DFT results

Task: estimate the PET-OMat-S (machine-learned potential) result for NbWC2 (niobium tungsten carbide) [P4/mmm].
Answer: V/N 10.9 Å³ per atom

Task: estimate the PBE result for a neutral Pd vacancy in PtPdSi2 (platinum palladium silicide) [P21/m] (vs. pure elements, 32 atoms/cell).
Answer: formation energy E_f 1.69 eV

Task: estimate the PET-OMAD-S (machine-learned potential) result for rock-salt SnSe [Fm-3m].
Answer: isotropic aggregate V_P 3.720 km s⁻¹, isotropic aggregate V_S 1.895 km s⁻¹ and elastic Debye temperature θ_D 212.6 K
In experiments on SnSe (Pnma), the longitudinal speed of sound is 2730 m/s, or 2.73 km/s (ultrasonic pulse echo), the transverse speed of sound is 1250 m/s, or 1.25 km/s (ultrasonic pulse echo) and the Debye temperature is 142 K (300 K, from elastic constants, from measured mean sound velocity, ultrasonic pulse-echo).

Q: What does PBEsol give for the (11-20) surface of InGa4P5 [R3m] (7.8 Å film)?
A: The nearest-neighbor distance averaged over all atoms is 2.351 Å, the height difference between the highest and lowest nuclei in the film is 6.841 Å and the minimum atomic pair distance r_min is 2.319 Å.

Task: estimate the WC result for O substituting for N in ScGaN2 [R-3m] (1 in 14).
Answer: calculated widest gap in the density of states around E_F 1.499 eV and calculated energy gap between occupied and unoccupied states 0.000 eV

Q: What does SevenNet-0 (machine-learned potential) give for Cd10Hg2SeSTe10 [P1]?
A: The G_VRH is 9.77 GPa, the Hill-averaged Young's modulus is 26.86 GPa, the highest Γ-point phonon frequency of the simulation cell is 212.7 cm-1 and the mixing energy relative to Cd5HgSeTe5 and Cd5HgSTe5 in the Cm structure is -0.356 meV/atom.

Task: estimate the rev-vdW-DF2 result for a Sb-for-W substitution in TaWS4 (tantalum tungsten sulfide) [P-6m2] (site fraction 1/4) (remark: doubtful).
Answer: average DOS within approximately ±0.4 eV of the Fermi level 0.450 states/eV per atom

Q: What does PET-OMat-S (machine-learned potential) give for a neutral Mo vacancy in TaMoN2 (tantalum molybdenum nitride) [P-3m1] (vs. pure elements, 36 atoms/cell)?
A: The formation energy E_f is 1.26 eV.